Simulation summary

rocksalt indium monotelluride(110) slab, 6.7 Å film
functional: PBE
density of states within about 0.2 eV of the Fermi energy: 0.525 states/eV per atom

cubic PaSO in F-43m
functional: PBEsol
density of states within about 0.2 eV of the Fermi energy: 1.400 states/eV per atom
average band velocity magnitude at E<sub>F</sub>: 1.445 10⁵ m/s

gamma''-iron mononitride
functional: WC
density of states within about 0.2 eV of the Fermi energy: 0.665 states/eV per atom
average band velocity magnitude at E<sub>F</sub>: 3.599 10⁵ m/s

monoclinic Al<sub>2</sub>AsSb(010) slab in Cm, 7.9 Å film
functional: PBEsol
density of states within about 0.2 eV of the Fermi energy: 0.370 states/eV per atom

half-Heusler MnNiAs(110) slab, 6.0 Å film
functional: r2SCAN
density of states within about 0.2 eV of the Fermi energy: 0.398 states/eV per atom
near-E<sub>F</sub> spin polarization: 45.11 %
largest single-site spin moment (m<sub>max</sub>): 4.090 μB

LiC6 in P6/mmm
functional: PBE
density of states within about 0.2 eV of the Fermi energy: 0.160 states/eV per atom

Sb3GaSe2Te4 in Cm
functional: PBE+D3(BJ)
remark: doubtful
density of states within about 0.2 eV of the Fermi energy: 0.122 states/eV per atom

cubic tungsten(110) slab in Im-3m, 6.7 Å film
functional: AM05
density of states within about 0.2 eV of the Fermi energy: 0.869 states/eV per atom

L12 LaPd<sub>3</sub>(111) slab in Pm-3m, 12.2 Å film
functional: PBEsol
density of states within about 0.2 eV of the Fermi energy: 0.332 states/eV per atom

rocksalt scandium mononitride in Fm-3m
functional: LDA
density of states within about 0.2 eV of the Fermi energy: 0.031 states/eV per atom

half-Heusler LuPtBi in F-43m, (110) surface, 7.1 Å film
functional: optB88-vdW
density of states within about 0.2 eV of the Fermi energy: 0.329 states/eV per atom

Ni2ZnGa in P4/mmm, (110) surface, 6.1 Å film
functional: PBEsol
density of states within about 0.2 eV of the Fermi energy: 0.512 states/eV per atom